Computed values

| compound | case | functional | remark | result |
|---|---|---|---|---|
| Ga-Zn-O in the amorphous phase (Ga:Zn at. ratio 5:1) | Ga atom (neighbours O at 1.92, 1.98, 2.00, 2.01 and 2.06 Å; H at 1.64 Å; nearest metal Ga at 2.74 Å; 1.64 Å from the defect) at interstitial H (charge -1; as H on metal; nearest metals Ga at 1.6 Å, Ga at 1.7 Å, Ga at 2.8 Å, Ga at 3.0 Å and Ga at 3.1 Å) | LAK on r2SCAN geometries | such values missed their lab check; a learned potential made the glass; usually not the lowest form at this charge | NQCC C_Q for Ga-71 -16.2 MHz; quadrupolar asymmetry 0.46 |
| amorphous Ga-Zn oxide (Ga:Zn = 2:1) | Ga atom (bonded to 4 O; 3.96 Å from the defect) at an O vacancy (charge 0; the missing O was bonded to 3 Ga; nearest metals Ga at 1.4 Å, Ga at 1.9 Å, Ga at 2.7 Å, Zn at 3.2 Å and Ga at 3.5 Å) | HSE06 on r2SCAN geometries | such values missed their lab check; a learned potential made the glass | NQCC C_Q for Ga-71 14.6 MHz |